DFT results

[r2SCAN+SOC] Ag₂HgGeTe₂Se₂ (C2) (remark: The undoped crystal's own electrons and holes change the coefficient by 10 μV/K or more up to 10¹⁸ per cm³ at 300 K, up to 10¹⁹ at 600 K and up to 10²⁰ at 900 K, and the second set's often at heavier doping and lower temperature too. Those values, of which some even have their sign reversed, hang on the gap, and on giving electrons and holes the same relaxation time. r2SCAN usually makes a gap too narrow. HSE06 gives these bands a gap of 0.46 eV): S_undoped(300 K) with DOS scattering = -248 uV/K, S_undoped(600 K) with DOS scattering = -143 uV/K, S_undoped(900 K) with DOS scattering = -103 uV/K
[HSE06+SOC] Ba₃Ge₂N₂ (P2₁/m): S_undoped(300 K) with DOS scattering = -9 uV/K, S_undoped(600 K) with DOS scattering = -19 uV/K, S_undoped(900 K) with DOS scattering = -29 uV/K
[r2SCAN+SOC] InSbO₄ (P2₁/c): S_undoped(900 K) with DOS scattering = -946 uV/K
[r2SCAN+SOC] TlBiTe₂ (thallium bismuth telluride) (R3̄m) (remark: The undoped crystal's own electrons and holes change the coefficient by 10 μV/K or more up to 10¹⁹ per cm³ at 300 K, up to 10¹⁹ at 600 K and up to 10²⁰ at 900 K, and the second set's often at heavier doping and lower temperature too. Those values, of which some even have their sign reversed, hang on the gap, and on giving electrons and holes the same relaxation time. r2SCAN usually makes a gap too narrow. HSE06 gives these bands a gap of 0.05 eV): S_undoped(300 K) with DOS scattering = 4 uV/K, S_undoped(600 K) with DOS scattering = -14 uV/K, S_undoped(900 K) with DOS scattering = -22 uV/K
[HSE06+SOC] Hg₂CdTeSe₂ (Cmc2₁): S_undoped(300 K) with DOS scattering = -458 uV/K, S_undoped(600 K) with DOS scattering = -208 uV/K, S_undoped(900 K) with DOS scattering = -136 uV/K
[HSE06+SOC] TiSi2-type RuAl₂: S_undoped(300 K) with DOS scattering = 977 uV/K, S_undoped(600 K) with DOS scattering = 492 uV/K, S_undoped(900 K) with DOS scattering = 327 uV/K
[HSE06+SOC] filled skutterudite ThOs₄As₁₂: S_undoped(600 K) with DOS scattering = 538 uV/K, S_undoped(900 K) with DOS scattering = 360 uV/K
[r2SCAN+SOC] Y₃BiO₆ (yttrium bismuth oxide) (Cmc2₁): S_undoped(900 K) with DOS scattering = -807 uV/K
[HSE06+SOC] LiMgAs (lithium magnesium arsenide) (F4̄3m): S_undoped(900 K) with DOS scattering = -867 uV/K
[r2SCAN+SOC] Ag₂SiSe₃ (P2₁/c) (remark: The undoped crystal's own electrons and holes change the coefficient by 10 μV/K or more up to 10¹⁸ per cm³ at 900 K, and the second set's often at heavier doping and lower temperature too. Those values hang on the gap, and on giving electrons and holes the same relaxation time. r2SCAN usually makes a gap too narrow. HSE06 gives these bands a gap of 1.68 eV): S_undoped(900 K) with DOS scattering = -597 uV/K
[r2SCAN+SOC] BaSrAuP (F-43m) (remark: The undoped crystal's own electrons and holes change the coefficient by 10 μV/K or more up to 10¹⁹ per cm³ at 900 K, and the second set's often at heavier doping and lower temperature too. Those values hang on the gap, and on giving electrons and holes the same relaxation time. r2SCAN usually makes a gap too narrow. HSE06 gives these bands a gap of 0.91 eV): S_undoped(600 K) with DOS scattering = -494 uV/K, S_undoped(900 K) with DOS scattering = -344 uV/K
[r2SCAN+SOC] Nb₂O₃ (niobium oxide) (C2/c) (remark: The undoped crystal's own electrons and holes change the coefficient by 10 μV/K or more up to 10²¹ per cm³ at 300 K, up to 10²¹ at 600 K and up to 10²¹ at 900 K, and the second set's often at heavier doping and lower temperature too. Those values, of which some even have their sign reversed, hang on the overlap, and on giving electrons and holes the same relaxation time. r2SCAN can close a real gap. HSE06 gives these bands no gap): S_undoped(300 K) with DOS scattering = -9 uV/K, S_undoped(600 K) with DOS scattering = -27 uV/K, S_undoped(900 K) with DOS scattering = -40 uV/K